{"formula": "decomposition of chemisorbed or physisorbed SiFI3 to surface-bound SiFI2 and I on Co/Si-terminated CoSi(100)", "xc": "rev-vdW-DF2", "remark": "the barrier may be too low, as DFT didn't follow the whole path", "Si-I distance in the transition state (breaking bond) [Å]": 3.92, "magnitude of the transition state's imaginary frequency (rigid slab) [cm-1]": 18, "net Bader charge on the adsorbate in the transition state [e]": -0.47, "zero-point correction to the forward barrier [eV]": 0.00}
{"formula": "CuF adsorbed on Cu(111)", "xc": "detailed balance with unit sticking on RPBE//rev-vdW-DF2", "remark": "the same calculation in rev-vdW-DF2 missed its lab check on binding energies", "log10 of the desorption rate constant in s⁻¹ (200 °C)": -2.6, "log10 of the desorption rate constant in s⁻¹ (300 °C)": 0.5, "log10 of the desorption rate constant in s⁻¹ (400 °C)": 2.7}
{"formula": "amorphous Ga2O3", "case": "Ga atom (bonded to 5 O; 2.99 Å from the defect) at interstitial H (charge -1; as H on metal; nearest metals Ga at 1.6 Å, Ga at 1.9 Å, Ga at 2.8 Å, Ga at 2.9 Å and Ga at 2.9 Å)", "xc": "LAK on r²SCAN geometries", "remark": "such values missed their lab check; a learned potential made the glass; usually not the lowest form at this charge; the sign means little, as η is near 1", "quadrupole coupling C_Q of ⁷¹Ga [MHz]": -19.4}
{"formula": "diamond-cubic Ge", "sg": "Fd-3m", "case": "Se(Ge), total spin moment of 1 μB in the +1 charge state and 0 μB in the 0 charge state", "measured": "Ge (Fd-3m): defect level below the conduction band = 0.28 eV (for Se, 300 K, donor)", "xc": "DD-r²SCAN", "transition level above valence band (+1/0) [eV]": 0.49, "transition level below conduction band (+1/0) [eV]": 0.21}
{"formula": "Ru(cyclo[CCHCHCHCHCH])(chd) adsorbed on Ru(10-11)", "case": "chd: 1,3-cyclohexadiene", "xc": "rev-vdW-DF2", "shortest bond from adsorbate Ru to surface Ru [Å]": 2.53, "shortest bond from adsorbate C to surface Ru [Å]": 2.14, "longest Ru-C bond length within the adsorbate [Å]": 2.25, "longest C-C bond length within the adsorbate [Å]": 1.54}
{"formula": "amorphous organosilicate dielectric (SiCOH) averaging 0.67 methyl groups per silicon atom (simulated as Si27C18O45H54)", "case": "one Ne atom", "xc": "transition-state theory on r²SCAN+rVV10", "remark": "not checked against measurements; the glass is a bond-switching model; uncertain by an order of magnitude or more; a real film may be far more permeable; in some cells a lower path may be missing, or the top is approximate, as no saddle converged", "log10 of the permeability in mol/(m s Pa) (dilute gas, 25 °C, median over 5 cells)": -13.6, "log10 of the permeability in mol/(m s Pa) (dilute gas, 200 °C, median over 5 cells)": -13.4, "log10 of the permeability in mol/(m s Pa) (dilute gas, 400 °C, median over 5 cells)": -13.2}
{"formula": "Ge:Bi (Fd-3m, 3.12 at.% substitutional, N_Bi = 1.4×10²¹ cm⁻³)", "case": "neutral dopants in a periodic supercell, undoped r2SCAN lattice parameters, without SOC, CBM taken at L", "xc": "HSE06 on r²SCAN geometries", "remark": "not checked against measurements", "shift of the valence band edge on doping (aligned at the host's cores) [eV]": -0.048, "spectral weight kept by the valence band edge [%]": 98, "share of the valence band edge on Bi [%]": 4.5, "shift of the conduction band edge on doping (aligned at the host's cores) [eV]": -0.121, "spectral weight kept by the conduction band edge [%]": 96, "share of the conduction band edge on Bi [%]": 3.7}
{"formula": "single Ta atom on freestanding 1T-ZrS2 monolayer with two S vacancies at nearest sites on opposite faces", "xc": "HSE06+rVV10 on r²SCAN+rVV10 geometries", "remark": "not checked against measurements; the empty opening is metastable; a trap on the path costs more to leave", "barrier to pass through the sheet from where it lands [eV]": 1.23}
{"formula": "zinc-blende InP", "sg": "F-43m", "case": "Nb on In's site, neutral, 2 unpaired electrons", "xc": "r²SCAN + T-matrix and Boltzmann transport", "remark": "this method missed its lab check; leaves out scattering by the defect's spin or reorientation", "threshold defect concentration (lowering the lattice thermal conductivity at 300 K by 10%) [cm⁻³]": 1.4e+19, "threshold defect concentration (lowering the lattice thermal conductivity at 300 K by 50%) [cm⁻³]": 2e+20}
{"formula": "substitutional nitrogen impurity (N_O) in an amorphous oxide of Ga and Zn in the atomic ratio 5:1", "case": "O site originally coordinated by two Ga at 1.90 and 1.92 Å and two Zn at 2.01 and 2.12 Å", "xc": "HISS", "remark": "a learned potential made the glass; not checked against measurements, and a related check on crystals missed; a single hole may be bound too weakly; one site in one model", "effective correlation energy U [eV]": -0.36}
{"formula": "*RhCl3 + *Zn → *RhCl2 + *ZnCl on Rh(111)", "xc": "rev-vdW-DF2", "remark": "this method puts whole depositions too far uphill", "reaction energy (each species adsorbed separately) [eV]": -0.08}
{"formula": "NiSi", "sg": "Pnma", "case": "nickel atoms randomly occupying silicon lattice sites, concentration 6% on the silicon sublattice, 3.1 per 100 sites overall", "xc": "DFT (PBEsol)", "remark": "a cell changed shape, which a film might not allow", "typical distance from Si to the nearest Si [Å]": 2.60, "typical distance from Si to the nearest Ni [Å]": 2.26, "typical distance from Ni to the nearest Ni [Å]": 2.59}
{"formula": "amorphous In2O3", "case": "In atom (with a share of the trapped electrons; neighbours O at 2.17, 2.25, 2.26 and 2.33 Å; nearest metal In at 3.12 Å; 1.92 Å from the defect) at an O vacancy (charge 0; the missing O was bonded to 3 In; nearest metals In at 1.9 Å, In at 2.4 Å, In at 3.1 Å, In at 3.7 Å and In at 3.8 Å)", "xc": "r2SCAN meta-GGA", "remark": "such values missed their lab check, which had only other elements; a learned potential made the glass; the structure isn't a minimum in HSE06; it may ionize in a larger cell; includes a lasting rearrangement of the glass", "quadrupole coupling C_Q of ¹¹⁵In [MHz]": 190, "field-gradient asymmetry η": 0.73}
{"formula": "dissociative electron capture by gaseous WOCl4 to give WCl4 + O⁻", "xc": "PBE0-D3(BJ)//ωB97X-D3(BJ)", "remark": "not checked against measurements", "thermochemical threshold energy at 0 K [eV]": 4.56}
{"formula": "CO2 adsorbed on bare NiAl(110)", "case": "coverage 1.08 per nm², intact", "xc": "rev-vdW-DF2", "remark": "the same calculation in r2SCAN+rVV10 missed its lab check; at best metastable, as a reacted form is lower in r2SCAN+rVV10", "adsorption energy (negative if bound) [eV]": -0.70}
{"formula": "TiN", "sg": "Fm-3m", "case": "Ar trapped at a vacancy of N, Ar next to 6 Ti and 12 N", "xc": "r2SCAN meta-GGA", "shortest Ar-Ti distance [Å]": 2.43, "shortest Ar-N distance [Å]": 2.98, "distance of Ar from the nearest ideal N site (a vacated one) [Å]": 0.00}